DFT results

Q: What does PET-OMat-S+D3(BJ) (machine-learned potential) give for a neutral missing Si atom (V_Si) in silicon phosphide [P3̄m1] (36-atom host supercell, P-rich regime)?
A: The ΔEf is 1.6 eV.

Q: What does r²SCAN+SOC give for a neutral Xe interstitial defect (Xeᵢ) in RbNaCuAs [P2₁/m] (32-atom supercell, referenced to the pure elements) (remark: doubtful: it includes the strain energy of another functional's geometry)?
A: The ΔEf is 2.1 eV.

Q: What does DFT-r2SCAN give for a neutral missing Zr atom (V_Zr) in Zr₂TiGe₂ [P4/mbm] (30-atom supercell, referenced to the pure elements)?
A: The ΔEf is 3.6 eV.

Q: What does DFT-r2SCAN give for neutral Ta on the La site (Ta_La) in LaTa₃O₉ [Pnma] (52-atom supercell, referenced to the pure elements)?
A: The ΔEf is 6.6 eV.

Task: estimate the DFT-PBEsol result for a neutral missing Au atom (V_Au) (site 2 of 2) in SrAuAs [P6̄m2] (36-atom supercell, referenced to the pure elements).
Answer: ΔEf 0.8 eV

Q: What does DFT-r2SCAN give for neutral Al on the In site (Al_In) (site 2 of 6) in In₃AlNP₃ [Cm] (48-atom supercell, referenced to the pure elements)?
A: The ΔEf is -1.0 eV.

Task: estimate the DFT-HSE06 result for a neutral O interstitial defect (Oᵢ) in Fe₄RhPt [F4̄3m] (24-atom supercell, referenced to the pure elements) (remark: doubtful: it includes the strain energy of another functional's geometry).
Answer: ΔEf 0.5 eV

Q: What does DFT-HSE06 give for neutral Al on the I site (Al_I) (next to 1 I and 4 La) in La₃Al₂I₂ [P1̄] (28-atom supercell, referenced to the pure elements) (remark: doubtful: it includes the strain energy of another functional's geometry)?
A: The ΔEf is 4.0 eV.

Q: What does SOGGA11 give for a neutral H interstitial defect (Hᵢ) in bromine monochloride [Cmcm] (32-atom host supercell, Br-rich regime) (remark: doubtful: it includes the strain energy of another functional's geometry)?
A: The ΔEf is 1.9 eV.

Q: What does DFT-HSE06 give for a neutral missing Au atom (V_Au) in ordered Mg₁.₅Zn₀.₅Au [P4/mmm] (24-atom supercell, referenced to the pure elements) (remark: doubtful: it includes the strain energy of another functional's geometry)?
A: The ΔEf is 1.3 eV.

Task: estimate the DFT-HSE06 result for neutral Ni on the Sn site (Ni_Sn) (6-fold site) in CuNi₃Sn₂Sb [Cm] (35-atom supercell, referenced to the pure elements) (remark: doubtful: it includes the strain energy of another functional's geometry).
Answer: ΔEf 2.2 eV

Task: estimate the MACE-MPA-0 (machine-learned potential) result for a neutral H interstitial defect (Hᵢ) in Pt₅S₅Se₃Te₂ [P3m1] (45-atom supercell, referenced to the pure elements) (remark: doubtful: it includes the strain energy of another functional's geometry).
Answer: ΔEf 0.6 eV

Q: What does SOGGA give for a neutral missing C atom (V_C) in Ti₆CO₂ [Pnnm] (36-atom supercell, referenced to the pure elements) (remark: doubtful: it includes the strain energy of another functional's geometry)?
A: The ΔEf is 2.0 eV.

Q: What does MACE-MPA-0+D3(BJ) (machine-learned potential) give for a neutral missing Cu atom (V_Cu) (9-fold site) in Cu₂HfSe₃ [P2₁/m] (24-atom supercell, referenced to the pure elements)?
A: The ΔEf is -0.3 eV.

Q: What does MACE-MPA-0+D3(BJ) (machine-learned potential) give for a neutral S interstitial in KH3Cu2S2O10 [C2/m] (36-atom cell, from the pure elements)?
A: The ΔEf is 2.6 eV.

Q: What does DFT-PBEsol give for a neutral B interstitial defect (Bᵢ) in LaPtAs [P6₃/mmc] (24-atom supercell, referenced to the pure elements)?
A: The ΔEf is 2.0 eV.

Task: estimate the DFT-PBEsol result for a neutral missing N atom (V_N) in Ti₄N [Pm3̄m] (35-atom host supercell, N-rich regime).
Answer: ΔEf 4.5 eV

Q: What does r²SCAN+D3(BJ) give for a neutral missing Ga atom (V_Ga) in ordered Sc₀.₇₅Ga₀.₂₅N [C2/m] (32-atom supercell, referenced to the pure elements)?
A: The ΔEf is 6.2 eV.

Task: estimate the rev-vdW-DF2 result for neutral S on the Se site (S_Se) (site 1 of 3) in Pb₈Sn₂S₅Se₅ [P1̄] (40-atom supercell, referenced to the pure elements) (remark: doubtful: it includes the strain energy of another functional's geometry).
Answer: ΔEf -0.3 eV

Q: What does DFT-HSE06 give for a neutral Si vacancy in SrMo2Si2C [P4/mmm] (24-atom cell, from the pure elements) (remark: doubtful: it includes the strain energy of another functional's geometry)?
A: The ΔEf is 2.1 eV.

Q: What does DFT-r2SCAN give for a neutral missing Ag atom (V_Ag) in Ag₂IrF₆ [P3̄1m] (27-atom supercell, referenced to the pure elements) (remark: doubtful)?
A: The ΔEf is 0.3 eV.

Task: estimate the DFT-r2SCAN result for a neutral missing Fe atom (V_Fe) (site 1 of 2) in YFe₆Ga₆ [Immm] (26-atom supercell, referenced to the pure elements) (remark: doubtful).
Answer: ΔEf 1.8 eV

Q: What does DFT-r2SCAN give for a neutral Si-on-Mn antisite (6-fold site) in YMn4Si2 [Cmmm] (28-atom cell, from the pure elements) (remark: doubtful: the cells may be in different spin or electronic states, so their differences needn't come from the stated change)?
A: The ΔEf is -2.3 eV.

Task: estimate the DFT-PBEsol result for a neutral Cd vacancy in Pb2CdTe3 [P-3m1] (24-atom cell, from the pure elements).
Answer: ΔEf 1.6 eV

Task: estimate the MACE-MPA-0 (machine-learned potential) result for a neutral missing Mn atom (V_Mn) in Mg₃MnN₃ [Cmcm] (28-atom supercell, referenced to the pure elements).
Answer: ΔEf 2.8 eV

Q: What does DFT-PBEsol give for a neutral S vacancy (site 2 of 3) in Ag3GeS4 [Pmn21] (32-atom cell, from the pure elements)?
A: The ΔEf is 1.1 eV.

Q: What does DFT-r2SCAN give for neutral Hg on the Zn site (Hg_Zn) (site 4 of 5) in Hg₃Zn₅S₄Se₄ [Pm] (32-atom supercell, referenced to the pure elements)?
A: The ΔEf is 1.4 eV.

Q: What does PET-OMat-S (machine-learned potential) give for neutral Mn on the Mg site (Mn_Mg) in Mg₂MnIr₅B₂ [P4/mbm] (40-atom supercell, referenced to the pure elements) (remark: not the ground state)?
A: The ΔEf is 1.1 eV.

Task: estimate the DFT-PBEsol result for a neutral Co vacancy in CoPd5As [P4/mmm] (28-atom cell, from the pure elements).
Answer: ΔEf 0.9 eV

Q: What does r²SCAN+SOC give for a neutral missing Ti atom (V_Ti) (next to 2 Au, 4 Nb and 2 Ti) in Ti₅Nb₂Au [I4/mmm] (32-atom supercell, referenced to the pure elements) (remark: doubtful: it includes the strain energy of another functional's geometry)?
A: The ΔEf is 1.9 eV.

Q: What does MS2 give for a neutral missing Si atom (V_Si) in YSiO [R3̄m] (24-atom supercell, referenced to the pure elements) (remark: doubtful: it includes the strain energy of another functional's geometry)?
A: The ΔEf is 2.3 eV.

Q: What does DFT-HSE06 give for a neutral Cl self-interstitial (Clᵢ) in LaSeCl [Pnma] (24-atom supercell, referenced to the pure elements) (remark: doubtful: it includes the strain energy of another functional's geometry)?
A: The ΔEf is 2.2 eV.